Calculated properties

Calculations on CuAg2Zn6 (Cmmm, orthorhombic) with r2SCAN yield a g(EF) of 0.25 per eV per atom.
With r2SCAN, we obtain for Y3Al3Sn2 (Cmcm, orthorhombic) an unscreened plasma frequency of 2.84 eV, a Fermi velocity vF (rms) of 3.97 ×10⁵ m/s, an electrical resistivity times electron MFP of 25.7 ×10⁻¹⁶ Ω m², a lowest free-carrier plasma energy of 2.21 eV, a maximum Drude plasma frequency of 3.44 eV and a ρ0λ along the best axis of 17.7 ×10⁻¹⁶ Ω m².